First-principles data

Q: What does r2SCAN, with independent particles give for CuIr3Y2 in P63/mmc, no. 194?
A: The k (film, λ = 193 nm) is 1.99, the Re(ñ) of the film at 193 nm is 1.61 and the thickness for OD 3 at 193 nm is 54 nm.

Task: estimate the r2SCAN+D4 with the gap of HSE06, with independent particles result for Nd2HPO2 in Cmcm, no. 63.
Answer: k (film, λ = 193 nm) 0.98 and Re(ñ) of the film at 193 nm 2.69

Task: estimate the r2SCAN, with independent particles result for WTaAs2 in P-6m2, no. 187.
Answer: k (film, λ = 193 nm) 2.76, Re(ñ) of the film at 193 nm 2.48 and thickness for OD 3 at 193 nm 37 nm

Task: estimate the r2SCAN, with independent particles result for PrOs2 in Fd-3m.
Answer: k (film, λ = 193 nm) 2.32, Re(ñ) of the film at 193 nm 1.50 and thickness for OD 3 at 193 nm 47 nm